Simulation summary

Compound & Space group & System & Theory & Result \\
\hline
CsHSO4 & P21/c & P substituting for O (site 3 of 4), 1 in 16 & DFT (PBE) & lattice parameter a 8.538 angstrom; lattice parameter b 6.169 angstrom; lattice parameter c 11.54 angstrom; average bond length at the dopant site (2 nearest neighbors) 2.087 angstrom; lattice volume change on a per-atom basis 7.919 % \\
triclinic NaLiCuW2O8 & P1, #1 & - & SevenNet-0 (machine-learned potential) & v_t (polycrystal) 2.281 km/s; Debye temperature from elastic wave velocities 330.5 K \\